formula; system; functional; remark; result
wurtzite GaN; cadmium replacing gallium complexed with aluminum replacing gallium (Cd_Ga–Al_Ga), charge 0, spin 1/2, about Cs symmetry, nucleus: Ga with 4 N at 1.94 to 1.95 Å, 3.52 Å from the atom with the most spin; HSE06 hybrid DFT; -; "⁶⁹Ga quadrupole coupling constant -1.94 MHz; nuclear quadrupole coupling asymmetry η 0.63; Voronoi spin population of the atom -0.002 electrons; atomic s spin population ρs (PAW sphere) -0.001 electrons; Np↑ − Np↓ in the atom's PAW sphere -0.002 electrons; integrated d spin density inside the atomic PAW sphere 0.001 electrons"
Pca2₁ Hf0.5Zr0.5O2 with Ge on 3.12% and Ce on 3.12% of the cation sites; zero stress, single Hf15Zr15GeCeO64 SQS, single domain, axis 1 ∥ long axis, axis 3 ∥ P (fluorite reference); r2SCAN meta-GGA; not checked against measurements; "piezo coefficient d33 -1.9 pm/V; piezo coefficient d31 -4.8 pm/V; piezo coefficient d32 -2.1 pm/V; piezo coefficient d15 -4.3 pm/V; piezo coefficient d24 8.6 pm/V; clamped-film piezoelectric coefficient d33,f along c -3.83 pm/V"